Computed values

compound	symmetry	system	theory	remark	segregation energy per B atom from the bulk to the relaxed fracture surface (negative for an embrittler) [eV]	change in relaxed work of separation ΔW_sep/W_sep,0 relative to the pure crystal [%]	Griffith work of fracture after relaxation (both fracture surfaces together) [J/m2]
moly disilicide	I4/mmm	cleavage along a (001) plane decorated with B interstitials, C11b structure with 2.44 B atoms per nm² (equivalently 1 per 4 2D primitive cells), neutral cell, separation between planes 1.33 Å apart, both cleavage faces terminated by Si	r²SCAN	not checked against measurements	-2.47	-19.6	3.96